Calculated properties

Task: estimate the BEEF-vdW result for ordered Mg0.4Cd0.2Zn0.4O (space group R-3m).
Answer: m_h* (harmonic average over directions) 1.288 mₑ

Q: What does r²SCAN+D3(BJ) give for PdMg2O4 (space group Cmmm)?
A: The m_h* (harmonic average over directions) is 1.891 mₑ.

Task: estimate the DFT (PBEsol) result for HgBaNaSb (space group F-43m).
Answer: m_h* (harmonic average over directions) 1.394 mₑ, arithmetic mean of the Voigt and Reuss shear moduli 12.33 GPa, Young's modulus (Voigt–Reuss–Hill average) 32.45 GPa, C11 49.43 GPa and C12 19.34 GPa

Task: estimate the hybrid DFT (HSE06) result for AlIn4P3N2 (space group Cm).
Answer: m_h* (harmonic average over directions) 0.433 mₑ

Q: What does DFT (PBEsol) give for CaSiPAs (space group I2_12_12_1)?
A: The m_h* (harmonic average over directions) is 0.314 mₑ.

Task: estimate the DFT (LDA) result for ordered AlGaTe0.5S0.5Se2 (space group Pm) (remark: doubtful).
Answer: m_h* (harmonic average over directions) 0.551 mₑ

Task: estimate the SCAN result for Al5P4As (space group I-4m2).
Answer: m_h* (harmonic average over directions) 0.378 mₑ

Task: estimate the DFT (LDA) result for As2SSe2 (space group C2/m).
Answer: m_h* (harmonic average over directions) 0.374 mₑ